First-principles data

La3Ta2N6 in #139, r²SCAN geometry by r2SCAN + spin-orbit coupling -> ballistic conductance per area (across the (001) plane) 0.0260 ×10¹⁵ S/m², ballistic conductance per area (across the (100) plane) 0.236 ×10¹⁵ S/m², ballistic conductance per area (across the (110) plane) 0.251 ×10¹⁵ S/m², ballistic conductance per area (across the (101) plane) 0.231 ×10¹⁵ S/m², ballistic conductance per area (across the (111) plane) 0.249 ×10¹⁵ S/m²
Sr-substituted Pbca HfO2 (antipolar orthorhombic), Sr/(all cations) = 9.38%, compensating O vacancy site fraction = 4.69%, fully relaxed Hf29Sr3O61 supercell, one special quasi-random structure by HSE06 on r2SCAN+rVV10 geometries (remark: not checked against measurements; the polar phase is strongly distorted) -> highest filled level relative to the polar Pca21 phase's (aligned at the anions) -0.30 eV, lowest empty level relative to the polar Pca21 phase's (aligned at the anions) -0.20 eV
a single Mo adatom on bare rutile TiO2(110), unreacted with the surface by r2SCAN+rVV10 (remark: this method missed its lab check; depends on the slab's thickness) -> binding energy against the free atom (positive if bound) 2.43 eV
amorphous Al2O3 with 7.2 OH per nm², full inhibitor layer of 1-octanethiol (bound by OctSH + OH* → C8H17S* + H2O), 1.11 nm² cell, 4.5 molecules per nm² by r2SCAN+rVV10 (remark: one patch of a glass that a learned potential made; the full layer is unfavourable at 200 °C and 100 Pa; the slab has a lower form) -> highest occupied level of the slab (relative to vacuum) -5.04 eV, lowest unoccupied level of the slab (relative to vacuum) -1.88 eV
amorphous In-Ga oxide (In:Ga = 3:1), O atom (bonded to 3 In and 1 Ga; 2.98 Å from the defect) at an O vacancy (charge +2; the missing O was bonded to 1 In and 2 Ga; nearest metals Ga at 2.0 Å, Ga at 2.1 Å, In at 2.2 Å, Ga at 3.2 Å and In at 3.2 Å) by r²SCAN (remark: not checked against measurements; a learned potential made the glass; without the cell's charged background, about 0.2 eV higher per unit of positive charge; with the core hole its sign may differ) -> initial-state O 1s binding-energy shift (relative to its element's mean in the defect-free film) 0.72 eV, initial-state O 1s binding-energy shift (relative to the same atom without the defect) -0.01 eV
the reaction AlH2(EtCp)* → AlH2* + (EtCp)* on Al-terminated RuAl(100) by harmonic transition-state theory on RPBE//rev-vdW-DF2 -> log10 of the forward rate constant in s⁻¹ (200 °C) 4.3, log10 of the forward rate constant in s⁻¹ (300 °C) 5.8, log10 of the forward rate constant in s⁻¹ (400 °C) 6.8, log10 of the backward rate constant in s⁻¹ (300 °C, per site at unit coverages) 6.4, log10 of the reaction probability per collision from the gas (300 °C) -0.6
gas-phase dissociation SrMe2 → SrMe + CH3 by r2SCAN-D4//ωB97X-D3(BJ) (remark: not checked against measurements) -> bond dissociation energy at 0 K 1.80 eV
Mo(110) whose terrace holds 8.0 F atoms per nm², etch step *MoOF3 + *F → MoOF4(g) (the Mo is an adatom, and takes F from the terrace), in-plane supercell area: 1.12 nm2 by r2SCAN+rVV10 (remark: not checked against measurements; the reference surface isn't in its lowest form) -> reaction energy (to the separated products) 4.11 eV, reaction energy (to the adsorbed products, before desorption) 0.37 eV, desorption energy of the gaseous product 3.74 eV
bond cleavage in gaseous ZnCl2⁻ yielding ZnCl⁻ and a neutral Cl atom by ωB97M-V//ωB97X-D3(BJ) (remark: not checked against measurements) -> dissociation energy at 0 K 3.34 eV
amorphous InGaZnO4 quenched at 270 K/ps, O atom (bonded to 2 In and 1 Zn at 1.86 to 2.10 Å), quenched structure 8, no defects by r2SCAN with semicore states (remark: such values missed their lab check; a learned potential made the glass) -> quadrupole coupling C_Q of ¹⁷O 3.87 MHz
AlN in #186, ordered alloy with Mg on 1 of 8 Al sites, wurtzite, charge-neutral Al7MgN8 supercell, space group P3m1, uniaxial tension along [0001], other stress components relaxed by RPBE -> true tensile stress (at 13.8% tensile strain) 31.4 GPa, true tensile stress (at 14.4% tensile strain) 31.6 GPa, true tensile stress (at 14.7% tensile strain) 30.9 GPa
clean ruthenium (0001) surface, tricarbonyl(trimethylenemethane)ruthenium adsorbed on a full inhibitor layer of HCOOH (bound by HCOOH → CHO2* + ½ H2; 7.6 per nm²), less one molecule per cell,, 1.57 nm² supercell, gas pressure 10 Pa by transition-state theory on optB88-vdW//r2SCAN+rVV10 (remark: not checked against measurements; the inhibitors move aside, over an unknown barrier; with estimated vibrations) -> log10 of the equilibrium fractional coverage by the intact molecule, ignoring reactions (250 °C) -6.3
dissociative electron attachment to gas-phase CFBrI yielding Br⁻ and CFI by CCSD(T)//ωB97X-D3(BJ) (remark: not checked against measurements) -> thermochemical threshold energy at 0 K -1.30 eV
the reaction SiHCl* → SiCl* + H* on Si/Ti-terminated Ti5Si3(0001) by RPBE//rev-vdW-DF2 (remark: not checked against measurements; the program warned about an electronic state; its magnetic state may differ from rev-vdW-DF2's) -> reaction energy (each species adsorbed separately) -0.45 eV
perovskite-type SrTiO3/BaTiO3 superlattice with (110) interfaces, 1 and 1 cation planes in turn, stress-free, space group Pm, pseudocubic axes a ≤ b, single domain at 0 K and fixed strain by GGA-PBEsol (remark: the same calculation in r2SCAN+rVV10 missed its lab check; the cell is polar, so this may be a frozen ferroelectric's response; omits the quantum motion that keeps real SrTiO3 non-polar) -> mean static permittivity 149, static permittivity normal to the layers 66.4, static permittivity along a 87.3, static permittivity along b 87.3, static permittivity along c 273
wurtzite GaN with Y on 8.33% of the cation sites, stress-free, one quasi-random Ga44Y4N48 cell by HSE (remark: not checked against measurements) -> longitudinal sound speed along c at open circuit 7.58 km/s
(2×1) Si0.5Ge0.5(100) with one hydrogen atom chemisorbed on each atom of the surface dimers, etch step (*Si)SiF3 + HF(g) + H2O(g) → *SiH + H2O(g) + SiF4(g) (HF breaking the last Si-Si back bond, with H2O as the proton's relay; once the site has reacted with 2 HF), Si–F = 1.58/1.59/1.59 Å and Si–Si = 2.33 Å at the reacting Si before scission of its 2.33 Å bond, 1.22 nm² supercell by r2SCAN+rVV10 (remark: one random arrangement of the alloy; the saddle covers only a later part of the step) -> lower bound on the transition state's imaginary frequency 833 cm-1
the aqueous cleavage of the In-N bond of In(OH)F(H2O)-NHIn(OH)2(H2O) (a cluster model of InN) by HCl, 3 further explicit waters, etchant at 1 mol/L, its parts already together, a path on which the metal first binds the new group by r2SCAN-D4/SMD//B3LYP-D4 (remark: this method missed its lab check; the change with temperature is unreliable; the metal has fewer neighbors than in many solids, so may react far more easily than its film; the metal may hold too few waters; ωB97M-V's barriers on metals are below measured ones; forms with a further bridge, which can be much lower, were left out) -> log10 of the Eyring rate per bond in s⁻¹ (80 °C, 1 mol/L of preassociated etchant) 2.6
Os in #194, free-standing 0.55 nm diameter [10-10] nanowire, 8 atoms in one repeat length by PBEsol on rescaled r2SCAN geometries (remark: functionals differ widely on its moments; its moments gain little, and may vanish with more k-points) -> density of states at the Fermi level 1.00 states/(eV atom)
second transition state for In–N bond cleavage in In(OH)2(H2O)-NH2 (InN cluster model) by HF in aqueous solution, 3 further explicit waters, etchant at 1 mol/L, a path on which the metal first binds the new group; at this point: In-N breaks by ωB97M-V/SMD//B3LYP-D4 -> In-N Wiberg bond order (bond to the leaving group) 0.08, intrinsic atomic orbital charge on the central In 1.61 e, intrinsic atomic orbital charge on the leaving N -0.84 e
wurtzite GaN with Lu on 41.7% of the cation sites, stress-free, one quasi-random Ga28Lu20N48 cell by GGA-PBEsol (remark: not checked against measurements) -> static permittivity perpendicular to c (at fixed strain) 11.20, static permittivity along c (at fixed strain) 13.77
pristine m-HfO2(001), ordered monolayer of the phosphonic acid C11H25O4P (R-PO(OH)2 → RPO3H* + H*, R = 11-hydroxyundecyl, H* on a surface anion) by BEEF-vdW on rev-vdW-DF2 geometries (remark: not checked against measurements; a small difference, which magnifies errors; at one density or more, includes a rearrangement of the surface; at one density or more, protons moved, so the layer isn't quite the equation's product) -> reaction energy per added molecule (on going from 2.53 to 3.79 per nm², negative if favourable) -3.0 eV
α-cristobalite SiO2(101) surface with 4.9 NH2/nm², band of the C-H stretch of CH3 bonded to N (mixed with the antisymmetric C-H stretch of CH3 bonded to C; the higher in wavenumber of 2 such; 2 modes per cell) at the reacting site after the step N-H* + Hf(NEtMe)4 → N-Hf(NEtMe)3* + HNEtMe, slab model with a cell area of 1.6 nm² by r2SCAN+rVV10 (remark: one of several forms of this termination; the product may have lower forms) -> mean length of the stretching bonds 1.093 Å, Cartesian force constant between the bond's two atoms (along the bond) 29.6 eV/Å², share of the named motion in the band 65 %
gas-phase ligand exchange SiH3N(CH3)2 + Zn(C2H5)2 → SiH3CH2CH3 + Zn(N(CH3)2)(C2H5) by r2SCAN-D4//ωB97X-D3(BJ) (remark: not checked against measurements) -> reaction enthalpy at 298 K 6.6 kJ/mol
clean platinum (111) surface, reaction MoO2Cl2 → MoO2Cl* + Cl* at a full inhibitor layer of aniline (bound by aniline → aniline*; 1.8 per nm²), less one molecule per cell,, 1.67 nm² periodic slab model by optB88-vdW//r2SCAN+rVV10 (remark: not checked against measurements) -> transition-state energy (relative to the separated reactants) -1.52 eV, activation barrier (from the adsorbed state) 0.22 eV, shift of the transition-state energy by the inhibitor (inhibited less uninhibited surface, each at its best site) -0.42 eV, reaction energy (from the separated reactants to the adsorbed products) -2.03 eV
amorphous oxide of In and Zn in the atomic ratio 2:1, O atom (bonded to 3 In and 1 Zn at 2.03 to 2.23 Å), quenched structure 2, no defects by HSE06 on r2SCAN geometries (remark: such values missed their lab check; a learned potential made the glass) -> quadrupole coupling C_Q of ¹⁷O 3.18 MHz
clean TiN(100), tricarbonyl(2,3-dimethylbutadiene)ruthenium adsorbed on a full inhibitor layer of acetic acid (bound by AcOH → C2H3O2* + ½ H2; 5.6 per nm²), less one molecule per cell,, 1.78 nm² supercell, gas pressure 10 Pa by transition-state theory on optB88-vdW//r2SCAN+rVV10 (remark: not checked against measurements; with estimated vibrations) -> log10 of the equilibrium fractional coverage by the intact molecule, ignoring reactions (250 °C) -3.3
gas-phase dissociative ionization e⁻ + SiMe2(NEt2) → SiMe(NEt2)⁺ + CH3 + 2 e⁻ by r2SCAN-D4//ωB97X-D3(BJ) (remark: not checked against measurements) -> thermochemical threshold energy at 0 K 9.21 eV
gas-phase reaction ReCl2 → ReCl + Cl by a collision-limit estimate on ωB97M-V//PBE0-D3(BJ) (remark: not checked against measurements; a ground state's spin is unsure) -> log10 of an upper bound on the high-pressure rate constant in s⁻¹ (200 °C) -32.0, log10 of an upper bound on the high-pressure rate constant in s⁻¹ (300 °C) -23.5, log10 of an upper bound on the high-pressure rate constant in s⁻¹ (400 °C) -17.5
Zr(NMe2)4 adsorbed on amorphous Si3N4 with 4.3 NH2 and 4.3 NH per nm², associative (non-dissociative) adsorption at 0.86 nm⁻² by r2SCAN+rVV10 (remark: partly dissociated, with a bond stretched by over 18%; one small patch, and a learned potential made the glass; the surface is metastable, as it has a lower form; a bond of the surface opens) -> deformation energy of the surface 2.75 eV, deformation energy of the adsorbate 1.45 eV, interaction energy of the deformed adsorbate and surface -5.94 eV, nonlocal dispersion term of the adsorption energy -0.82 eV
the reaction Al(CH3)Br* → Al(CH3)* + Br* on Al-terminated γ-TiAl(110) by harmonic transition-state theory on rev-vdW-DF2 (remark: this method missed its lab check on barriers) -> log10 of the forward rate constant in s⁻¹ (200 °C) 11.6, log10 of the forward rate constant in s⁻¹ (300 °C) 11.7, log10 of the forward rate constant in s⁻¹ (400 °C) 11.8, log10 of the backward rate constant in s⁻¹ (300 °C, per site at unit coverages) 11.7
clean Ru(0001) vs. methylated amorphous SiO2 as a proxy for SiOCH, with Si-CH3 and OH densities of 2.8 and 1.4 nm⁻², initial uptake of (1-ethyl-1,4-cyclohexadiene)(ethylbenzene)ruthenium after the inhibitor trimethoxy(propyl)silane (100 Pa; a full layer wherever it stays), precursor partial pressure 10 Pa by transition-state theory on rev-vdW-DF2//r2SCAN+rVV10 (no better than guessing on published processes) (remark: this method missed its lab check on sticking probabilities; first steps on ideal surfaces, not a film's selectivity; one patch of a glass that a learned potential made; the limits are for a further step that takes 1 s or no time; the slab may have a lower form; this approach missed its lab check on selectivity; uptake on Ru(0001) is rough; uptake on SiOCH may be too low) -> lower limit of log10 of the uptake rate on Ru(0001) over that on SiOCH (150 °C) -16.1, lower limit of log10 of the uptake rate on Ru(0001) over that on SiOCH (250 °C) -12.5, lower limit of log10 of the uptake rate on Ru(0001) over that on SiOCH (350 °C) -10.1, upper limit of log10 of the uptake rate on Ru(0001) over that on SiOCH (150 °C) -13.6, upper limit of log10 of the uptake rate on Ru(0001) over that on SiOCH (250 °C) -7.8, upper limit of log10 of the uptake rate on Ru(0001) over that on SiOCH (350 °C) -4.7